First-principles data

Within rev-vdW-DF2, CHC on F/Ru(0001) at an F precoverage of 11.8 atoms/nm² (slab cell with a surface area of 1.02 nm²) is found to have a minimum adsorbate–surface C–Ru distance of 1.95 Å, a d_C–C of the adsorbed species of 1.35 Å and a C–H bond distance in the adsorbate of 1.09 Å.